Calculated properties

Li4AuI5 (R3m) by r²SCAN+rVV10 -> in-plane (ab) electron effective mass 0.19 m₀, me* along c 6.8 m₀
C24H46Cl2P2Pt (P-1, #2) by r²SCAN+rVV10 -> electron effective mass m* along a direction tilted 7° from the reciprocal axis b* 11 m₀, effective electron mass at 7° to the a direction 26 m₀
Ca3Sm2UP6 (C2/m, #12) by r²SCAN -> electron m* (∥ b) 5.9 m₀, [10−1]-direction electron mass 7.6 m₀, [101]-direction electron mass 8.1 m₀
Li16Nb2ON8 (R-3, #148) by r²SCAN -> in-plane (ab) electron effective mass 1.2 m₀, me* along c 1.3 m₀
PaPuGe2O8 (I-4m2) by r²SCAN -> in-plane (ab) electron effective mass 39 m₀, me* along c 16 m₀
Sr3InP3 (Pnma) by r²SCAN+rVV10 -> electron m* (∥ b) 0.16 m₀, electron effective mass along [100] 0.73 m₀, me* along c 2.1 m₀
C9H5O5Re (P-1, #2) by r²SCAN+rVV10 -> effective mass of electrons at an angle of 4° to the crystallographic b axis 4.6 m₀, effective mass mn* for electrons 29° away from [1−11] 6.4 m₀, effective mass mn* for electrons 5° away from [10−1] 17 m₀
PdSiSeS2 (C2/m, #12) by r²SCAN+rVV10 -> electron m* (∥ b) 0.34 m₀, effective electron mass at 3° to the ab-plane normal 0.45 m₀, effective electron mass at 3° to the a direction 3.0 m₀
ordered Hf0.5Zr0.5S3 (Pm, #6) by r²SCAN+rVV10 -> electron m* (∥ b) 0.33 m₀, effective electron mass at 2° to the a direction 1.2 m₀, effective electron mass at 2° to the ab-plane normal 14 m₀
K2CaCdBi2 (Ibam, #72) by r²SCAN+rVV10 -> me* along c 0.11 m₀, electron m* (∥ b) 0.16 m₀, electron effective mass along [100] 0.16 m₀
Cs2As3 (Fmmm, #69) by r²SCAN+rVV10 -> me* along c 0.43 m₀, electron m* (∥ b) 0.94 m₀, electron effective mass along [100] 1.9 m₀
FrZnBr3 (C2/m, #12) by r²SCAN+rVV10 -> effective electron mass at 23° to the ab-plane normal 0.38 m₀, electron effective mass perpendicular to that direction 0.33 m₀
Na3RuBr7 (Cm, #8) by r²SCAN+rVV10 -> electron effective mass along [100] 2.1 m₀, electron m* (∥ b) 4.2 m₀
Rb3CeNp2S6 (C2/m) by r²SCAN+rVV10 -> effective electron mass at 9° to the a direction 0.43 m₀, electron m* (∥ b) 0.72 m₀, effective electron mass at 9° to the ab-plane normal 0.78 m₀
TaSbF10 (P-1, #2) by r²SCAN+rVV10 -> electron effective mass along [100] 1.1 m₀, effective mass mn* for electrons 13° away from [1−1−1] 1.4 m₀, effective mass mn* for electrons 9° away from [01−1] 1.8 m₀
Na3LaU2N6 (C2/m) by r²SCAN -> electron m* (∥ b) 3.3 m₀, effective mass mn* for electrons 23° away from [101] 5.1 m₀, effective mass mn* for electrons 19° away from [10−1] 23 m₀
LuSF (R-3m, #166) by r²SCAN -> in-plane (ab) electron effective mass 0.54 m₀, me* along c 0.66 m₀
Tl3ScPu2S6 (C2/m, #12) by r²SCAN+rVV10 -> electron m* (∥ b) 28 m₀
Rb3PrSm2Se6 (C2/m, #12) by r²SCAN+rVV10 -> electron m* (∥ b) 0.47 m₀, electron effective mass along [100] 0.47 m₀, effective mass of electrons along the ab-plane normal 0.71 m₀
LiLaNp2O8 (Cmmm, #65) by r²SCAN -> me* along c 2.2 m₀
Cs2Ag2MnBr6 (R-3m) by r²SCAN+U+rVV10 -> in-plane (ab) electron effective mass 0.24 m₀, me* along c 0.44 m₀
ZrSi2O6 (C2/c, #15) by r²SCAN -> me* at 3° from c 4.4 m₀, electron m* (∥ b) 9.7 m₀, electron effective mass at 3° from the normal to the bc plane 20 m₀
PuB2O6 (C2, #5) by r²SCAN+rVV10 -> electron m* (∥ b) 6.1 m₀
C15H18FeLiN (P-1, #2) by r²SCAN+rVV10 -> effective electron mass at 5° to the a direction 4.6 m₀, effective mass mn* for electrons 17° away from [111] 30 m₀, effective mass mn* for electrons 9° away from [01−1] 36 m₀
C18H32N8O2 (P-1) by r²SCAN+rVV10 -> electron effective mass along [100] 11 m₀
SrPu(BO3)2 (R-3, #148) by r²SCAN -> in-plane (ab) electron effective mass 30 m₀
SrGa2I8 (C2/m, #12) by r²SCAN+rVV10 -> effective mass of electrons normal to the (100) plane 0.39 m₀, electron m* (∥ b) 0.80 m₀, me* along c 1.6 m₀
Rb2FeIF6 (I4/mmm) by r²SCAN+U -> in-plane (ab) electron effective mass 29 m₀, me* along c 1.7 m₀
NaIO2F2 (Cmcm) by r²SCAN -> electron effective mass along [100] 0.94 m₀, me* along c 2.3 m₀
ZnGaCrO4 (Imma, #74) by r²SCAN+U -> me* along c 0.34 m₀, electron m* (∥ b) 0.34 m₀, electron effective mass along [100] 0.36 m₀
Cs2Cu3IrF12 (R-3m, #166) by r²SCAN -> in-plane (ab) electron effective mass 19 m₀, me* along c 5.6 m₀
Na5Zr2F13 (C2/m) by r²SCAN -> me* along c 2.5 m₀, electron m* (∥ b) 7.7 m₀